With rev-vdW-DF2, we obtain for Al(CH2CHCH2)I adsorbed on Al/Rh-terminated RhAl(110) a shortest bond from adsorbate Al to surface Rh of 2.37 Å, a shortest bond from adsorbate Al to surface Al of 2.71 Å, a shortest bond from adsorbate C to surface Rh of 2.23 Å, a shortest bond from adsorbate I to surface Rh of 2.86 Å, a longest C-C bond length within the adsorbate of 1.50 Å and a Al-C bond length within the adsorbate of 2.02 Å. With rev-vdW-DF2, we obtain for atomic Al on AlF-precovered Rh(111) (11.9 AlF/nm²) (A = 1.01 nm²) (remark: the layer rearranges into a higher form than its reference, and a lower one may exist; the search may have missed a lower arrangement of the layer) a shortest bond from adsorbate Al to surface Rh of 2.43 Å.